First-principles data

α-quartz silica in P3₂21, sulfur dopant on an oxygen site (SO), charge +1, spin 1/2, about C1 symmetry, nucleus: O with 2 Si at 1.58 to 1.63 Å, 3.01 Å from the atom with the most spin by HSE06 => l = 1 component of the spin population in the atom's PAW sphere 0.025 electrons
monoclinic hafnium oxide, manganese dopant on a hafnium site (MnHf), charge -1, spin 2, about C1 symmetry, nucleus: O with 3 Hf at 2.06 to 2.11 Å, 2.72 Å from the atom with the most spin by HSE06 => l = 1 component of the spin population in the atom's PAW sphere 0.011 electrons